Calculated properties

hydroxylated m-HfO2(001) (7.6 bridging OH nm⁻²), reaction O-H* + (O)2Zr(C5H5)(NMe2)* → (O)3Zr(C5H5)* + HNMe2 (later ligand exchange; following O-H* + ZrCp(NMe2)3 → O-Zr(C5H5)(NMe2)2* + HNMe2 and then O-H* + O-Zr(C5H5)(NMe2)2* → (O)2Zr(C5H5)(NMe2)* + HNMe2; the grafted Zr is bonded to three O of the surface), 1.06 nm² cell | rev-vdW-DF2//r2SCAN+rVV10 (remark: not checked against measurements) | reaction energy ΔE with the products at infinite separation: 1.66 eV | reaction energy to the infinitely separated products, at the most favorable site found: 0.44 eV | reaction energy to the adsorbed products, before desorption: 0.44 eV | E_des of the gas-phase product: 1.21 eV
W(110) surface, no adsorbates or surface termination groups, reaction TiCl3* → TiCl2* + Cl* (further dissociation; following TiCl4 → TiCl3* + Cl*; the grafted Ti is bonded to four W of the surface), 1.13 nm² cell | r2SCAN+rVV10 (remark: not checked against measurements; the starting surface has a lower form) | reaction energy ΔE: -0.12 eV | reaction energy to the product, at the best site found: -0.55 eV
reaction AlCpI* → AlI* + (Cp)* on Al/Cu-terminated η2-CuAl(001) (axes b < c < a) | optB88-vdW//rev-vdW-DF2 (remark: this method puts whole depositions too far uphill; an adsorbate has partly split) | reaction energy at infinite separation of the adsorbed species: -0.37 eV
reaction Al(CH3)3I* + ZrI3* → Al(CH3)2I* + Zr(CH3)I3* on Al-terminated D023-ZrAl3(110) | r2SCAN+rVV10//rev-vdW-DF2 (remark: this method puts whole depositions too far uphill; an adsorbate has partly split) | reaction energy at infinite separation of the adsorbed species: -0.90 eV
CHCHCH* dissociation into C2H2* and CH* on Co(0001) | rev-vdW-DF2 (remark: not checked against measurements) | reaction energy at infinite separation of the adsorbed species: -0.31 eV
Mo(CO)3(ads) → Mo(CO)2(ads) + CO(ads) on Mo5Si3(110) with Si termination | RPBE//rev-vdW-DF2 (remark: this method puts whole depositions too far uphill) | reaction energy at infinite separation of the adsorbed species: -0.07 eV
surface reaction CH3CH2I_ads → CH2CH2I_ads + H_ads on Ir(111) with 7.8 × 10¹⁴ cm⁻² of preadsorbed CO, 1.03 nm² cell | r2SCAN+rVV10//rev-vdW-DF2 (remark: not checked against measurements; the layer rearranges into a higher form than its reference, and a lower one may exist) | reaction energy at infinite separation of the adsorbed species: 0.44 eV
elementary step SiCl3* → SiCl2* + Cl* on RuSi(110) (CsCl structure, Ru/Si termination) precovered with 14.4 Si nm⁻², 0.97 nm² cell | r2SCAN+rVV10//rev-vdW-DF2 (remark: not checked against measurements; the surface itself rearranges) | reaction energy at infinite separation of the adsorbed species: -0.04 eV
reaction Ni(acac)2* → Ni(acac)* + acac* on Ni/Si-terminated NiSi(010) (axes b < a < c), acac: acetylacetonate | r2SCAN+rVV10//rev-vdW-DF2 (remark: this method puts whole depositions too far uphill) | reaction energy at infinite separation of the adsorbed species: -1.78 eV
loss of one H atom from adsorbed COH to the Hf/N-terminated HfN(100) surface, leaving CO* and H* | rev-vdW-DF2 (remark: not checked against measurements) | reaction energy at infinite separation of the adsorbed species: -1.41 eV
amorphous InGaZnO4 surface with 6.9 OH groups per square nanometer, reaction O-H* + InMe2(dmp) → O-InMe(dmp)* + CH4 (first ligand exchange; dmp = 3-dimethylaminopropyl), 1.16 nm² cell | r2SCAN+rVV10 (remark: not checked against measurements; one patch of a glass that a learned potential made) | E_rxn (non-interacting reactants to non-interacting products): -2.08 eV | ΔE_rxn from separated reactants to products still adsorbed on the surface: -2.38 eV | E_des of the gas-phase product: 0.31 eV
hydroxylated α-cristobalite SiO2(101) (single silanols, 4.9 OH/nm²), reaction Mg-O-H* + Zr(NMe2)4 → Mg-O-Zr(NMe2)3* + HNMe2 (next cycle's ligand exchange; following O-H* + MgCp2 → O-Mg(C5H5)* + CpH and then O-Mg(C5H5)* + H2O → O-Mg(OH)* + CpH; the grafted Mg is bonded to two O and one OH of the surface), 1.63 nm² cell | HSE06-D3(BJ)//r2SCAN+rVV10 with a ωB97M-V cluster correction (remark: not checked against measurements; the starting surface has a lower form) | E_rxn (non-interacting reactants to non-interacting products): -1.60 eV | ΔE_rxn from separated reactants to products still adsorbed on the surface: -2.90 eV | E_des of the gas-phase product: 1.30 eV
otherwise clean AlAs(110), reaction H* + H* → H2(g) (recombinative desorption) at two bonded surface atoms (Al-H and As-H), 1.36 nm² cell | RPBE//r2SCAN+rVV10 (remark: not checked against measurements) | reaction energy ΔE with the products at infinite separation: -0.05 eV | reaction energy to the adsorbed products, before desorption: 0.01 eV | E_des of the gas-phase product: -0.06 eV
dissociation of adsorbed SiBr3Cl to adsorbed SiBr2Cl and Br on Sc/Si-terminated ScSi(010) (unit cell with c < a < b) | RPBE//rev-vdW-DF2 (remark: not checked against measurements) | reaction energy at infinite separation of the adsorbed species: -1.46 eV
conversion of the ring species cyclo[C(CH2CH3)(SiH)CHCHCHCH]* to cyclo[C(CH2CH3)(Si)CHCHCHCH]* with release of H* onto Co/Si-terminated CoSi2(110) | optB88-vdW//rev-vdW-DF2 (remark: not checked against measurements) | reaction energy at infinite separation of the adsorbed species: 0.14 eV
bare bixbyite In2O3(111), etch step *OH + *OH → *O + H2O(g) (H2O forming from OH and a neighbouring OH; once the site has reacted with 2 HF), 1.78 nm² cell | rev-vdW-DF2//r2SCAN+rVV10 (remark: not checked against measurements; the initial surface may have a lower form; the product is barely a minimum) | reaction energy to the adsorbed products, before desorption: 1.35 eV
dissociation of adsorbed C2H4 into 2 adsorbed CH2 on the Al/Ru-terminated RuAl(110) surface | RPBE//rev-vdW-DF2 (remark: not checked against measurements) | reaction energy at infinite separation of the adsorbed species: 0.37 eV
the reaction Si3H8* → SiH3SiH2SiH2* + H* on Si-terminated NiSi2(111) precovered with 8.7 Cl per nm², 1.15 nm² cell | rev-vdW-DF2 (remark: not checked against measurements; the surface itself rearranges; the layer rearranges into a higher form than its reference, and a lower one may exist) | reaction energy at infinite separation of the adsorbed species: 0.76 eV
TaNI3* → TaNI2* + I* on the N-terminated ε-TaN(10-11) surface | optB88-vdW//rev-vdW-DF2 (remark: this method puts whole depositions too far uphill) | reaction energy at infinite separation of the adsorbed species: -0.60 eV
reaction SiCl* → Cl* + Si* on Si-terminated NbSi2(10-12) precovered with 3.9 N per nm², 1.53 nm² cell | r2SCAN+rVV10//rev-vdW-DF2 (remark: not checked against measurements; the surface itself rearranges; the layer rearranges into a lower form than its reference; the layer has a lower arrangement that the search missed; the search may have missed a lower arrangement of the layer) | reaction energy at infinite separation of the adsorbed species: 0.09 eV
a-SiOₓ (x = 1.75, Si40O70 model), reaction Si-Si + NH3 → Si-NH2 + H-Si of one molecule with one Si-Si bond, at one 2.35 Å bond picked as typical, with the attacked Si bonded to 3 O and 1 Si, and the leaving Si to 3 O and 1 Si at angles of 102°, 103° and 132° to the bond | rev-vdW-DF2 on r2SCAN+rVV10 geometries (remark: the same calculation in r2SCAN+rVV10 missed its lab check on reaction energies; the glass is a bond-switching model; other bonds change too) | energy of the product minus that of the free molecule plus the empty glass: 0.35 eV
amorphous Ta3N5 network, reaction Ta-N + HCl → Ta-Cl + H-N of one molecule with one Ta-N bond, at one 1.97 Å bond picked for a low transition state, with the attacked Ta bonded to 5 N, and the leaving N to 3 Ta at angles of 100° and 135° to the bond | r2SCAN+rVV10 (remark: this method missed its lab check on reaction energies; a learned potential made the glass; other bonds change too; the search is unsure in glasses with a metal; the molecule falls apart with no barrier; the attacked bond doesn't fully break) | energy of the product minus that of the free molecule plus the empty glass: -0.04 eV
PCH3(ads) → CH3(ads) + P(ads) on the Cu(111) surface | RPBE//rev-vdW-DF2 (remark: not checked against measurements) | reaction energy at infinite separation of the adsorbed species: 0.90 eV
reaction AlH(N(CH3)3)* → Al(N(CH3)3)* + H* on Al/Cu-terminated θ-CuAl2(101) | rev-vdW-DF2 (remark: this method puts whole depositions too far uphill) | reaction energy at infinite separation of the adsorbed species: -0.18 eV